Computed values

Sc2Co3Ge5 in Cmc2_1, Y in dilute solid solution
functional: r2SCAN
heat of solution of Y: -2.04 eV
heat of solution of Y at saturation: 0.49 eV
change of volume by one atom of Y: 5.8 Å³

BaCdSiSe4 in Ama2
functional: evGW0
calculated band gap: 3.89 eV

Ca12YFe3Al4Zr8Si4O48 in C2
functional: r2SCAN+U
density: 4.07 g/cm³
energy above competing phases: 15 meV/atom

BiInTeO6 (10-10) surface in P-31c
functional: r2SCAN
surface energy: 0.99 J/m²

CuMg15Si8O32 in C2/m
functional: r2SCAN0
remark: the magnetic order is undecided
net moment: 0.02 μB per atom

Nb3Te in Pm-3n
functional: LDA
shear modulus: 97 GPa
Young's modulus: 249 GPa

Ti2Ge in I4/mcm
functional: r2SCAN
calculated band gap: 0.00 eV

YZrGa in I4/mmm, (001) surface
functional: PBEsol
work function: 2.95 eV

Zr2Ti3Ge4 in Pnma, (100) surface
functional: r2SCAN
surface energy: 1.99 J/m²

pyrite-type MgSe2
functional: r2SCAN
shear modulus: 34 GPa
Young's modulus: 84 GPa

CaTa2Ru3 in P-3m1
functional: r2SCAN
energy of formation: -0.22 eV per atom

La3Si2O in C2/c
functional: r2SCAN+rVV10
calculated band gap: 0.00 eV

NbPt8 in I4/mmm
functional: r2SCAN
density: 19.78 g/cm³
energy above competing phases: -47 meV/atom
cohesive energy: 6.18 eV/atom
states at Fermi level: 0.87 per eV per atom

ordered ZnTe0.2Se0.8 in R3m
functional: r2SCAN
calculated band gap: 0.96 eV

SrNi2Al9 (30-31) surface in P6/mmm, spin-unpolarized
functional: r2SCAN
surface energy: 1.09 J/m²

BZT (barium zinc tantalum oxide)
functional: HSE06
calculated least direct gap: 5.17 eV

TaNbSe in P4/nmm
functional: r2SCAN
volume: 19.4 Å³ per atom

K2BeO2 in P21/c, neutral Be vacancy
functional: r2SCAN
change of the net moment by a vacancy: 0.00 μB

θ-tantalum(III) nitride
functional: r2SCAN
elongation of the equilibrium shape: 1.07
flatness of the equilibrium shape: 1
share of the equilibrium shape on its main form of face: 20 %
mean surface energy of the equilibrium shape: 3.28 J/m²
formation energy of a 5 nm particle: -1.065 eV per atom
sphericity of the equilibrium shape: 0.98

Pb16RhTi15O48 in I4mm
functional: r2SCAN
shear modulus: 46 GPa
Young's modulus: 115 GPa

Sc6Al2N in Fm-3m
functional: r2SCAN
elongation of the equilibrium shape: 1
flatness of the equilibrium shape: 1
mean surface energy of the equilibrium shape: 1.317 J/m²
formation energy of a 5 nm particle: -0.539 eV per atom
sphericity of the equilibrium shape: 0.92

Co6AlSi in P4/mmm, Ag in dilute solid solution
functional: r2SCAN
heat of solution of Ag: 1.60 eV
heat of solution of Ag at saturation: 1.60 eV
change of volume by one atom of Ag: 6.9 Å³

K2Ag2GeS4 (011) surface in Fddd
functional: RPBE
remark: relaxed again to a c axis 8% longer than its try's
adsorption energy of H by RPBE: 1.21 eV

PdPt7 in Fm-3m
functional: r2SCAN
energy of formation: -0.02 eV per atom

Fe6CoGe (0001) surface in R-3m
functional: RPBE
adsorption energy of whole N2 in RPBE: -0.11 eV

Mg2Ni4C (001) surface in I4/mmm, spin-unpolarized
functional: r2SCAN
surface energy: 0.76 J/m²

Sc6IrSb2 (10-10) surface in P-62m
functional: r2SCAN+rVV10
surface energy: 1.17 J/m²

Bi7Ta3O18 in P1, nickel interstitial defect
functional: the study of a defect (r2SCAN, against HSE06's band edges)
defect's formation energy in mid-gap, under the growth that favours it: 0.83 eV
interstitial's formation energy in mid-gap, from its element: 0.65 eV

SrBe2N2 in I4/mcm
functional: r2SCAN
calculated band gap: 2.33 eV

Cs16SeF15 in Fm-3m
functional: r2SCAN
remark: the magnetic order is undecided
largest atomic moment: 0.75 μB
magnetisation: 0.01 T

perovskite YVO3 (100) surface in Pnma
functional: HSE06, as a correction to r2SCAN+rVV10
remark: about 0.8 eV less on a face of like energy
ionisation energy by HSE06: 4.90 eV
electron affinity by HSE06 at the most stable face: 2.57 eV

Ge3Te4 in P2_12_12_1
functional: HSE06
calculated least direct gap: 0.70 eV